## Au2BiSbTe4 (P1, no. 1), point defect Vac(Au)× (site 1 of 2), 32-atom simulation cell
PBE results
average outward displacement of the defect's nearest neighbors: 0.169 Å
maximum atomic displacement in the host lattice: 0.209 Å